Calculated properties

- (111) Ti(OH)4 surface (#43): r2SCAN+U+rVV10 surface energy γ 0.49 J m-2